DFT results

| Formula | Space group | Functional | Highest phonon frequency calculated with r²SCAN [cm^-1] | r2SCAN frequency of the softest cell-doubling mode (imaginary shown as negative) [cm^-1] | top-to-bottom frequency ratio of the lowest-lying gap in the r2SCAN phonon spectrum (set to 1 in the absence of a gap) |
|---|---|---|---|---|---|
| MgZn2Se3 | Cc | r2SCAN, harmonic | 316 | 43 | 1.226 |